Simulation summary

1. Nb2TiVO8 (Cmmm), (010) surface, 10.0 Å film: r2SCAN density of states within about 0.2 eV of the Fermi energy 0.122 states/eV per atom, spin polarization near E_F 98.29 %, maximum site-projected spin moment 1.827 μ_B
2. CuGa3P2Te2 (P-4m2): r2SCAN volume per atom 23.6 A^3/atom